Calculated properties

At the DFT-HSE06 level, parawollastonite (CaSiO3) (P21/c) shows a calculated smallest direct gap of 6.73 eV.
At the DFT-HSE06 level, BaSiO3 (P21/c) shows a calculated smallest direct gap of 6.49 eV.
According to DFT-HSE06, ScAsO3 (#160) has a calculated smallest direct gap of 5.83 eV, a calculated density of 3.83 g/cc and an E_compound − E_competing phases of 28 meV atom⁻¹.
According to DFT-HSE06, ZnGaAlS4 (I-4) has a calculated smallest direct gap of 4.08 eV.